Simulation summary

Within DFT-PBEsol, the (100) surface of Re3Al (Pm-3n) is found to have a work function φ of 3.99 eV.
Within HSE06+D3, Y2ZrGeSe6 (P2/c) is found to have a V/N of 26.0 Å^3/atom.
GaHf3N5 (C2/m) was studied in DFT (r2SCAN), where its V/N equals 12.6 Å^3/atom.
Within r²SCAN+rVV10, VBSeS3 (C2/m) is found to have a V/N of 18.4 Å^3/atom.
Within r²SCAN+U+rVV10, Ta2VO7 (C2/c) is found to have a ΔHf of -2.93 eV per atom.
bixbyite dititanium trioxide (Ia-3) (u: 6.5, double counting: following, bands: pbesol, kelvin: 600) was studied in PBEsol+DMFT at 600 K with U = 6.5 eV, where its spectral weight on magnetic ions normalised to the total at the poorer edge of the DMFT energy gap, assigned 0 if there is no gap or a broad band sets it equals 91 %.
Within r²SCAN+U, CoMn2O5 (Cc) is found to have a ΔHf of -1.63 eV per atom.
Within DFT (r2SCAN), calcium selenate (CaSeO4) (P3121) is found to have a density ρ of 3.70 g cm⁻³ and an energy of cohesion of 4.42 eV per atom. Experimentally, CaSeO4 (tetragonal, I41/a) has a density of 3.93 g/cm³.
Within DFT (r2SCAN), Au2TiSi (Pnma) is found to have a ΔHf of -0.25 eV per atom.
Na4MoSe5 (P213) (no spin) was studied in DFT (r2SCAN), where its density ρ equals 3.62 g cm⁻³ and its energy of cohesion equals 3.11 eV per atom.
Within r²SCAN+rVV10, InSi2Sb (P41212) is found to have a ΔHf of 0.11 eV per atom.
Within hybrid DFT (HSE06), paratellurite (tellurium(IV) oxide) is found to have a calculated bandgap of 4.18 eV. When it is measured, the optical gap is 3.75 eV (α).
Within DFT (r2SCAN), Ca3LaGaSb4 (P21/m) is found to have a magnetization M of 0.00 Bohr magnetons per atom.
Within hybrid DFT (HSE06), Fe3ScO6 (R-3) is found to have a ΔHf of -2.22 eV per atom.
Within r²SCAN+rVV10, Na13Sn4TcO18 (C2) is found to have a calculated bandgap of 0.51 eV.
Within DFT (r2SCAN), the (10-1) surface of Ca3DyAlTi3O12 (Pc) is found to have a specific surface energy of 1.44 J/m².